DFT results

r2SCAN+D3(BJ) run on CuF3 (C2/m), +3% shear strain between [010] and [001] finished: net magnetic moment = 0.50 μB per atom